* WLuBa2O6 (110) surface (Fm-3m, No. 225), slab thickness = 8.8 Å: DFT (r2SCAN) WF 3.41 eV
* CuAu2Ti (P4/mmm, No. 123), Hg incorporated on the Au sublattice, site fraction 1/16: r2SCAN+D3(BJ) density of states N(E) averaged over approximately E_F ± 0.4 eV 0.511 states/eV per atom, DOS spin polarization near E_F 25.57 %, net magnetic moment of the simulation cell (spin only) 7.32 μ_B, maximum local spin moment 0.778 μ_B
* Au2RhY (P4/mmm, No. 123), Hf incorporated on the Y sublattice, site fraction 1/8: MVS density of states N(E) averaged over approximately E_F ± 0.4 eV 0.252 states/eV per atom
* NaTl2CrCl6 (P-3m1): AM05 maximum local spin moment 2.956 μ_B
* Al9NiPt5 (P3m1, No. 156): vdW-DF3-opt2 density of states N(E) averaged over approximately E_F ± 0.4 eV 0.207 states/eV per atom
* ordered Rb2S0.5Se0.5 (11-20) surface (R-3m, No. 166), slab thickness = 8.3 Å: TASK (remark: doubtful: the result may have an error that comes from the set-up or the analysis) calculated lowest direct bandgap 3.063 eV
* In2Rh3S2 shandite: AM05 E_form -0.51 eV atom⁻¹
* ZnCuRh2Sc4 (10-10) surface (R-3m, No. 166), slab thickness = 5.3 Å: hybrid DFT (HSE06) WF 3.35 eV
* ZnAu2Sc2Mg3 (P-4m2, No. 115), neutral Zn on the Au site (14-fold site), 32-atom supercell: vdW-DF2 density of states N(E) averaged over approximately E_F ± 0.4 eV 0.498 states/eV per atom
* Al6Ga4P5Sb5 (P1, No. 1): hybrid DFT (HSE06) calculated largest eigenvalue gap in the neighborhood of the Fermi level 0.667 eV, calculated occupied-unoccupied gap 0.667 eV
* Ni2VPO7 (Cm): hybrid DFT (HSE06) calculated largest eigenvalue gap in the neighborhood of the Fermi level 3.746 eV, calculated occupied-unoccupied gap 3.746 eV, maximum local spin moment 1.762 μ_B
* Ni3Sr2 (P-3m1, No. 164): r2SCAN+rVV10 (remark: doubtful: it includes the strain energy of another functional's geometry) E_form -0.02 eV atom⁻¹
* WVTi3C5 (R3m, No. 160): r2SCAN+SOC density of states N(E) averaged over approximately E_F ± 0.4 eV 0.350 states/eV per atom
* In8CuAgNi2 (110) surface (P422, No. 89), slab thickness = 4.6 Å: BEEF-vdW (remark: doubtful) density of states N(E) averaged over approximately E_F ± 0.2 eV 0.619 states/eV per atom
* MoV10 (100) surface (C2/m, No. 12), slab thickness = 5.3 Å: PBEsol+DMFT maximum PM-phase persistent d-shell moment 0.836 μ_B, maximum instantaneous local moment of a d shell 2.202 μ_B, m*/m_band 1.592
* CdBeSe2 (110) surface (I-42d, No. 122), slab thickness = 6.0 Å: HLE16 calculated lowest direct bandgap 3.002 eV
* GaPtBa (001) surface (P213, No. 198), slab thickness = 10.2 Å: DFT-PBEsol WF 3.01 eV
* TaPO5 (P4/nmm, No. 129), neutral O interstitial, 28-atom supercell: hybrid DFT (HSE06) calculated largest eigenvalue gap in the neighborhood of the Fermi level 4.269 eV, calculated occupied-unoccupied gap 4.269 eV
* Sn3In3Au4 (P3m1, No. 156): hybrid DFT (HSE06) density of states N(E) averaged over approximately E_F ± 0.4 eV 0.288 states/eV per atom
* Ga8Pd4Y (C2/m, No. 12), neutral Ga monovacancy (14-fold site), 26-atom supercell, elemental reference states: DFT-PBEsol ΔE_f 1.22 eV
* Pt4S4SeTe3 (Cm, No. 8), As incorporated on the S sublattice (site 1 of 3), site fraction 1/12: hybrid DFT (HSE06) calculated occupied-unoccupied gap 0.000 eV
* BeZnHg3Te5 (P1): hybrid DFT (HSE06) calculated bandgap energy 1.09 eV
* Ga2AlS3 (Cm, No. 8): PBEsol+D3(BJ) (remark: doubtful: it includes the strain energy of another functional's geometry) E_form -0.77 eV atom⁻¹
* Bi6AuPd (R-3, No. 148), neutral Au on the Pd site, 32-atom supercell: hybrid DFT (HSE06) density of states N(E) averaged over approximately E_F ± 0.4 eV 0.438 states/eV per atom
* Pd9Nb2Y (P4/mmm, No. 123), W incorporated on the Nb sublattice, site fraction 1/8: rMS-RPBEl (remark: doubtful: it includes the strain energy of another functional's geometry) substitution energy E_sub 2.09 eV
* TeSe2 (C2/m, No. 12), 2D slab, 4-layer: MVS calculated bandgap energy 1.11 eV
* BiAuO2, (001) thin film, thickness ≈ 12 Å, indices referred to the ordered cell: PBEsol+D3(BJ) CBM depth below vacuum 3.24 eV
* Bi2Mn2Ba (101) surface (I4/mmm, No. 139), slab thickness = 8.6 Å: DFT-PBEsol (remark: not the ground state) γ_surf 0.64 J/m2
* silicon(IV) oxide (I-42d, No. 122), Pt incorporated on the Si sublattice, site fraction 1/16: DFT-PBEsol net magnetic moment of the simulation cell (spin only) 2 μ_B, maximum local spin moment 0.766 μ_B
* Al2CoIr, (110) thin film, ~10 Å thick: DFT (r2SCAN) (remark: doubtful) WF 5.00 eV
* Bi2AuMg6 (10-10) surface (P-62m, No. 189), slab thickness = 19.8 Å: DFT (r2SCAN) average distance from each atom to its closest neighbor 2.814 Å, distance between the top and bottom atomic planes of the slab 17.86 Å, shortest interatomic distance d_min 2.724 Å
* VHf2NaF11 (C2/m, No. 12): DFT-PBEsol maximum local spin moment 2.336 μ_B